DFT results

[HSE06 hybrid DFT] tetragonal Mg3 Pd2 Pt1 (P4/mmm): volume = 15.7 Å³ per atom